Calculated properties

At the r2SCAN+rVV10 level, the reaction Si-Si + NH3 → Si-NH2 + H-Si of one molecule with one Si-Si bond in a-SiOₓ (x = 1.5, Si44O66 model) (one site selected for a low-lying transition state, d(Si–Si) = 2.42 Å, attacked Si with 2 O and 2 Si neighbors, leaving Si with 2 O and 2 Si, ∠ at the latter = 101°, 105° and 125° from this bond) (remark: the glass is a bond-switching model) shows a reaction-energy zero-point correction ΔZPE (free gas and pristine glass as reference) of 0.05 eV. At the HSE06+D3(BJ)//r2SCAN+rVV10 level, a 6-atom W cluster on α-cristobalite SiO2(101) with 4.9 Si-CH3 per nm² (lowest form found, unreacted with the surface) (remark: the same calculation in r2SCAN+rVV10 missed its lab check; rests on an intact structure that is metastable against reacting with the surface) shows an energy gain per atom on clustering of isolated adatoms (positive if clustering is favourable) of 3.83 eV, a cluster binding energy per atom with respect to atoms in vacuum (> 0 if bound) of 4.26 eV and an E_4 + E_2 − EN (adsorbed clusters, N the total number of atoms) of 7.42 eV. According to HSE06+rVV10 on r2SCAN+rVV10 geometries, W single atom + V_Se(top) in free-standing 1H-WSe2 monolayer (adsorbed from above, 80-atom sheet supercell) has a highest occupied level relative to vacuum on the atom side of -4.81 eV and a lowest unoccupied level relative to vacuum on the atom side of -3.74 eV. According to rev-vdW-DF2, solid-state Zr(BH4)4 (1 formula unit per primitive cell of the P-43m molecular crystal) (remark: the crystal has an imaginary mode) has a density ρ of 1.283 g/cm^3 and a lattice constant of 5.797 Å.